Computed values

| Formula | Space group | Case | Functional | Remark | Result |
|---|---|---|---|---|---|
| 5-coordinate surface site on α-AlF3(01-12) | - | reaction Al* + 3 F* + 3 HI(g) → Al vacancy + AlI3(g) + 3 HF(g) at a top Al atom (originally bonded to 5 F), periodic surface cell, 1.92 nm² in area | ωB97M-V//r2SCAN+rVV10 | r2SCAN+rVV10 missed its lab check on which materials etch | overall ΔE per removed atom 6.43 eV |
| bare Ru(0001) surface | - | H2O adsorbed on a full inhibitor layer of hexafluoroacetylacetone (enol) (bound by Hhfac → C5HO2F6* + ½ H2; 2.5 per nm²), 1.57 nm² of surface per supercell | transition-state theory on rev-vdW-DF2//r2SCAN+rVV10 | r2SCAN+rVV10 missed its lab check on layers' densities and losses; includes a rearrangement of the surface | Arrhenius activation energy for molecular desorption (250 °C) 0.61 eV; log10 of the molecular desorption rate constant in s⁻¹ at 150 °C 9.8; log10 of the molecular desorption rate constant in s⁻¹ at 250 °C 11.2; log10 of the molecular desorption rate constant in s⁻¹ at 350 °C 12.1; log10 of the molecular desorption rate constant in s⁻¹ at 450 °C 12.8 |
| clean Si(001)-2x1 | - | reaction Ge2H6(g) → Ge2H5* + H* (dissociative adsorption) at neighbouring atoms of two dimers in one row (bare Si and bare Si), slab model with a 2.36 nm² lateral cell | rev-vdW-DF2//r2SCAN+rVV10 | not checked against measurements | precursor-state adsorption energy before reaction (negative = bound) -0.67 eV; reaction energy from separated reactants to product -2.24 eV |
| bare TiSi2 (001) substrate (C54 phase) | - | Cl atom (bonded to 2 Ti of the surface) of adsorbed atomic Cl, at a coverage of 0.64/nm² | PBEsol ΔSCF on r2SCAN+rVV10 geometries | not checked against measurements; the thin slab distorts; the surface is metastable, as it has a lower form; includes a rearrangement of the slab; a bond of the surface opens | ΔBE(Cl 2p3/2) vs. Cl bonded to H in HCl(g) (adsorbate-free surface work function Φ added) -4.75 eV |
| β-Si3N4 (0001) with surface densities of 6.0 nm⁻² for NH2 and 6.0 nm⁻² for NH | - | surface N atom (bonded to 2 H and Si, and to Hf of the adsorbate; donating an H bond to N; 0.1 Å above the adsorbate-free surface's top heavy atom; one of 2 alike) beside the adsorbed product of the step N-H* + N-Hf(NH2)3* → (N)2Hf(NH2)2* + NH3 (earlier: HfCl4 binds at N-H and loses Cl as HCl, then NH3 replaces the grafted group's Cl with NH2, releasing HCl (three times)), at a coverage of 0.67/nm² | PBEsol ΔSCF on r2SCAN+rVV10 geometries | its lab check passed, but had no case like this; the product may have lower forms | N 1s BE (vs. E_vac of the adsorbate-free surface, one-point calibration to experiment) 402.57 eV; N 1s binding energy shift relative to the substrate peak 2.02 eV |
| an adlayer of iPr-dad on Al/Co-terminated CoAl(110) | - | 1.6 nm² cell, iPr-dad: 1,4-diisopropyl-1,4-diazabutadiene | rev-vdW-DF2 | not checked against measurements; at best metastable in rev-vdW-DF2; a forced packing, past saturation | E_ads per adsorbate at 3.1 nm⁻² (average, negative = bound) -0.14 eV |
| rupture of the Ge–H bond of the Ge model cluster GeH(GeH3)2–H by HF(aq) | - | 1 further explicit water, etchant at 1 mol/L, direct path with no adduct | r2SCAN-D4/SMD//B3LYP-D4 | this method missed its lab check | ΔG of the reactant complex vs. separated reactants (25 °C) 26.2 kJ/mol; Gibbs free energy of activation for Ge–F bond formation, Ge–H bond cleavage and H transfer at 25 °C relative to the separated reactants 159.7 kJ/mol; relative free energy of the product complex (PC) at 25 °C, with the sum of the isolated reactants set to zero 9.6 kJ/mol |
| the gas-phase dissociative ionization e⁻ + CNMe → CN⁺ + CH3 + 2 e⁻ | - | parent molecule: methyl isocyanide | PBE0-D3(BJ)//ωB97X-D3(BJ) | - | reaction threshold energy from thermochemistry at 0 K 18.27 eV |
| product-side complex on the gas-phase ligand-exchange pathway from Al(C2H5)3 + SiH2Cl2 to Al(C2H5)2Cl + SiH2ClCH2CH3 | - | singlet spin state | PBE0-D3(BJ)//ωB97X-D3(BJ) | not checked against measurements | enthalpy at 298 K with respect to the infinitely separated reactants -140.6 kJ/mol |
| amorphous Al2O3 film surface with an areal OH density of 7.2/nm² | - | MoCl5 adsorbed on a full inhibitor layer of HCOOH (bound by HCOOH + OH* → CHO2* + H2O; 4.5 per nm²), 1.11 nm² of surface per supercell | transition-state theory on rev-vdW-DF2//r2SCAN+rVV10 | not checked against measurements; one patch of a glass that a learned potential made; the slab has a lower form; with estimated vibrations | Arrhenius activation energy for molecular desorption (400 °C) 1.15 eV; log10 of the molecular desorption rate constant in s⁻¹ at 250 °C 7.3; log10 of the molecular desorption rate constant in s⁻¹ at 400 °C 9.9; log10 of the molecular desorption rate constant in s⁻¹ at 550 °C 11.4 |
| amorphous indium-gallium oxide (1:5 In:Ga) | - | O atom (bonded to 3 Ga at 1.85 to 1.92 Å), pristine, quenched model 2 | r2SCAN with semicore states | such values missed their lab check; a learned potential made the glass | nuclear quadrupole coupling constant C_Q of ¹⁷O 4.03 MHz |
| rhombohedral NbLiO3 | R3c, No. 161 | carbon substituting for oxygen (C_O) | HSE06 | a further charge may be stable | most positive stable charge 4 e; minimum stable charge q_min -2 e |
| t-HfO2 (space group P42/nmc) with 12.5% Ce placed in adjacent cation planes in turn, the planes perpendicular to c of the polar phase | - | Hf28Ce4O64 supercell, cell shape and volume relaxed to zero stress | PBEsol | not checked against measurements; the tetragonal cell is distorted, and is tetragonal only on average | ⟨ε_∞⟩ 5.56 |
| Ca and Ti co-doped wurtzite AlN (8.33% and 8.33% of cation sites, respectively) | - | (0001)-oriented film at -3% biaxial strain, single Al40Ca4Ti4N48 special quasirandom structure | LDA | the same calculation in r2SCAN+rVV10 missed its lab check | high-frequency relative permittivity ε_∞ perpendicular to c 5.05; electronic dielectric constant along [0001] 5.40 |
| gas-phase reaction Li(tfac) → Li + tfac | - | tfac: trifluoroacetylacetonato | r2SCAN-D4//PBE0-D3(BJ) | not checked against measurements | reaction enthalpy for bond cleavage at 298 K 491.5 kJ/mol |
| amorphous Ga-Zn oxide (Ga:Zn = 2:1) | - | Ga atom (neighbours O at 1.83, 1.88 and 1.90 Å; H at 1.54 Å; nearest metal Ga at 2.94 Å; 1.54 Å from the defect) at an O vacancy holding one H (charge 0; as H on metal; the missing O was bonded to 2 Ga and 1 Zn; nearest metals Ga at 1.8 Å, Ga at 2.1 Å, Zn at 2.4 Å, Ga at 3.6 Å and Ga at 3.6 Å) | LAK on r2SCAN geometries | not checked against measurements; a learned potential made the glass; it may ionize in a larger cell; the isotropic part lacks core polarization; this form is never the stable one in HSE06 | isotropic hyperfine parameter for ⁶⁹Ga 178 MHz; principal hyperfine parameter A_ii(⁶⁹Ga), smallest by absolute value 168 MHz; intermediate-magnitude principal value of the ⁶⁹Ga hyperfine tensor 169 MHz; principal value of A(⁶⁹Ga) with the largest magnitude 197 MHz |
| GaAs:Mg (F-43m, N_Mg = 8.1×10²⁰ cm⁻³, 3.7% of Ga sites) | - | neutral dopants in a periodic supercell, undoped r2SCAN lattice parameters | r2SCAN | not checked against measurements | change in the Fermi level's distance below the VBM on including SOC (rigid bands of the undoped host holding as many holes) 0.097 eV |
| SiO2-covered Si(001) (model #2) | - | O atom (bonded to 2 Si at 1.60 to 1.74 Å with an angle of 120°; 2.3 Å from the defect's centre; 0.6 Å into the amorphous SiO2 from the interface) at interstitial H (charge -1; at the interface) in a stack | r2SCAN ΔSCF on HSE06 geometries | atoms' shifts narrowly missed their lab check; one small model of the interface | O 1s core-level shift with respect to the mean binding energy in the interior of a-SiO2 without the defect -2.16 eV |
| brookite TiO2 with 4 Ti replaced by Si in a cell of 8 formula units | - | single SQS, zero stress, space group P1 | r2SCAN+rVV10 | not checked against measurements; the brookite cell's phonons weren't tested | mean Si–X distance (X = bonded atom) 1.792 Å; effective coordination number (ECN) of silicon 5.9; mean Ti–X distance (X = bonded atom) 1.929 Å; effective coordination number (ECN) of titanium 5.8 |
| interstitial H near the interface between nitrided SiO2 and the polar faces of 4H-SiC | - | 2.1 Å into the 4H-SiC from interface 2, the C face, (000-1), of 4H-SiC against nitrided SiO2, bonded to 1 C at charge +1, bonded to 1 C at charge -1 | HISS | one site in one model; the same calculation in HSE06 missed its lab check | effective correlation energy U for defect charge q = 0 0.60 eV |
| hydrogen transfer to the surface (SiH4* → SiH3* + H*) on Si-terminated CoSi2(111) with an initial Si adatom density of 16.1 nm⁻² | - | slab area 1.12 × 10⁻¹⁴ cm² per cell | r2SCAN+rVV10//rev-vdW-DF2 | not checked against measurements | reaction energy with each species adsorbed separately -1.14 eV |
| amorphous indium gallium zinc oxide (In:Ga:Zn = 4:2:3 in atomic ratio) with interstitial hydrogen | - | average of O sites with first-shell composition In1Ga2 | r2SCAN | a learned potential made the glass; not checked against measurements | ΔE vs the average O site for the +1 charge state 0.12 eV |
| amorphous SiBCN with 8% H (modelled as Si28B24N54C8H10) | - | reaction Si-C + HBr → Si-Br + H-C of one molecule with one Si-C bond, at one 1.96 Å bond picked as typical, with the attacked Si bonded to 3 N and 1 C, and the leaving C to 1 B and 3 Si at angles of 80°, 108° and 134° to the bond | rev-vdW-DF2 on r2SCAN+rVV10 geometries | the same calculation in r2SCAN+rVV10 missed its lab check on reaction energies; the glass is a bond-switching model; other bonds change too; this glass's gap and easiest reactions may be those of defects; the molecule splits at another bond first | reaction energy relative to the gas-phase molecule and the pristine glass (negative = exothermic) -1.65 eV |
| gaseous SiCl3(dmae) | - | name: trichloro(2-dimethylaminoethoxy)silane | B2GP-PLYP-D3(BJ)//ωB97X-D3(BJ) | not checked against measurements | ionisation energy (vertical) 8.70 eV; adiabatic ionization potential 7.74 eV; adiabatic electron affinity (EA_a) 0.23 eV; vertical detachment energy of the anion 2.25 eV |